Calculated properties

| crystal | system | theory | mean distance to the closest neighbouring atom [angstrom] | thickness between the outermost atoms [angstrom] | distance from a substituted site to the nearest host atom in the film [angstrom] |
|---|---|---|---|---|---|
| CaBi2 | (001) film, about 9 Å thick, with La for the outermost Ca | DFT-PBEsol | 3.125 | 6.909 | 3.267 |